DFT results

Q: What does r2SCAN+rVV10 give for a 3-layer stack of WSe2 in AbA BcB CbC stacking (sites lettered from the bottom, anions in capitals) (remark: not checked against measurements)?
A: The valence band maximum relative to the vacuum above (at Γ) is -5.134 eV, the share of the valence band maximum on layer 1 from the bottom is 18 %, the share of the valence band maximum on layer 2 from the bottom is 59 %, the share of the valence band maximum on layer 3 from the bottom is 23 %, the conduction band minimum relative to the vacuum above (at 0.53 of the way from Γ to K) is -3.780 eV and the share of the conduction band minimum on layer 1 from the bottom is 28 %.

Q: What does r2SCAN with spin–orbit coupling + Boltzmann transport with a constant mean free path give for Ni₂Lu₃Ge₃ (Cmcm) (r²SCAN geometry, a < b < c setting) (remark: the same calculation in r2SCAN missed its lab check; so anisotropic that a polycrystal's value can lie far from the mean)?
A: The apparent carrier density from the size of the mean Hall coefficient at 295 K is 1.22 ×10²² cm⁻³ and the Hall mobility at 295 K per nm of mean free path is 1.74 cm²/(V s).